Calculated properties

Within DFT-PBEsol, NaRbK2OI2 in I4mm is found to have a lowest ω_opt(Γ) (< 0 if imaginary) of 23.04 1/cm.

Within DFT-PBEsol, cassiterite (tin dioxide) (-1% uniaxial deformation along [001]) is found to have a lowest ω_opt(Γ) (< 0 if imaginary) of 99.35 1/cm.

Within DFT-r2SCAN, Cs3KRb2Au3Br3 in Cm is found to have a lowest ω_opt(Γ) (< 0 if imaginary) of 30.00 1/cm, an average high-frequency dielectric constant of 3.007 and a zero-frequency electronic refractive index (directional average) of 1.734.

Within DFT-r2SCAN, Zr2TiPt in P4/mmm is found to have a lowest ω_opt(Γ) (< 0 if imaginary) of 110.3 1/cm.

Cu2Bi2O2SSe in P4mm (+1.2% uniaxial deformation along [001]) was studied in HSE06+D3(BJ), where its lowest ω_opt(Γ) (< 0 if imaginary) equals 57.52 1/cm.

Within DFT (LDA), Li3TeH in Pm-3m is found to have a lowest ω_opt(Γ) (< 0 if imaginary) of 196.9 1/cm, an average high-frequency dielectric constant of 6.702, a zero-frequency electronic refractive index (directional average) of 2.589 and a double refraction (ne − no) of 0.000.

boron triiodide in P63/m was studied in HSE06+D3, where its lowest ω_opt(Γ) (< 0 if imaginary) equals 17.75 1/cm.

GaAlBSb3 in Imm2 was studied in DFT-PBEsol, where its lowest ω_opt(Γ) (< 0 if imaginary) equals 51.17 1/cm, its average lattice thermal conductivity at 300 K equals 19.62 W/m-K and its average κL at 300 K (isotopically pure) equals 20.22 W/m-K.

ZnCdSSe in Cm ((001) biaxial strain, ε = -1%) was studied in DFT-r2SCAN, where its lowest ω_opt(Γ) (< 0 if imaginary) equals 39.96 1/cm, its average high-frequency dielectric constant equals 5.891 and its zero-frequency electronic refractive index (directional average) equals 2.427.

Within DFT-PBEsol, Hf2ZrGa3Al6 in Fmmm (+0.8% biaxial strain in the (001) plane) is found to have a lowest ω_opt(Γ) (< 0 if imaginary) of 73.00 1/cm.

Within rev-vdW-DF2, AlSbSiSe in P3m1 is found to have a lowest ω_opt(Γ) (< 0 if imaginary) of 56.78 1/cm.

Within DFT-r2SCAN, Ti2AlN in P63/mmc (+1% biaxial strain in the (0001) plane, other dimensions held) is found to have a lowest ω_opt(Γ) (< 0 if imaginary) of 106.6 1/cm.

black P in Cmce (-1.5% uniaxial strain along [100]) was studied in rVV10, where its lowest ω_opt(Γ) (< 0 if imaginary) equals 131.7 1/cm.

Au3GaBi2 in I4/mmm (on the lattice of Au3SnBi2) was studied in DFT-r2SCAN, where its lowest ω_opt(Γ) (< 0 if imaginary) equals -32.50 1/cm.

Within DFT-PBEsol, Co2NiGe2 in R3m (+1.6% uniaxial deformation along [11-20]) is found to have a lowest ω_opt(Γ) (< 0 if imaginary) of 134.6 1/cm.

Within DFT-HSE06, BaAg2As2 in I4/mmm (in the BaAg2Si2 lattice) is found to have a lowest ω_opt(Γ) (< 0 if imaginary) of -67.36 1/cm.

Ti3In3Al2 in P-62m was studied in DFT-HSE06, where its lowest ω_opt(Γ) (< 0 if imaginary) equals 78.09 1/cm.

Within PBEsol+D3, BaSrBiF in P4/nmm is found to have a lowest ω_opt(Γ) (< 0 if imaginary) of 36.02 1/cm.

Ti3Fe2Zn in P4/mmm (under 5 GPa) was studied in DFT-PBEsol, where its lowest ω_opt(Γ) (< 0 if imaginary) equals 96.36 1/cm.

K2CaPbO4 in P2/m was studied in DFT-r2SCAN, where its lowest ω_opt(Γ) (< 0 if imaginary) equals 87.03 1/cm.

Within DFT-HSE06, Pd4AuIn in C2/m is found to have a lowest ω_opt(Γ) (< 0 if imaginary) of 94.93 1/cm.

Within MACE-MPA-0 (machine-learned potential), Zn2STe in P3m1 (+2% uniaxial deformation along [11-20]) is found to have a lowest ω_opt(Γ) (< 0 if imaginary) of 30.28 1/cm.

Mg2Zn2SSe3 in P3m1 (uniaxial [11-20] strain of +2%, laterally clamped) was studied in DFT-r2SCAN, where its lowest ω_opt(Γ) (< 0 if imaginary) equals 41.23 1/cm, its average high-frequency dielectric constant equals 5.067 and its zero-frequency electronic refractive index (directional average) equals 2.251.

CaNbB4 in P6/mmm was studied in DFT-PBEsol, where its lowest ω_opt(Γ) (< 0 if imaginary) equals 209.8 1/cm, its phonon resistivity ρph perpendicular to c at T = 300 K equals 14.55 μΩ-cm, its ρc (phonon-limited, 300 K) equals 31.97 μΩ-cm, its electron-phonon interaction constant lambda equals 0.392 and its 300 K electron mean free path equals 8.244 nm.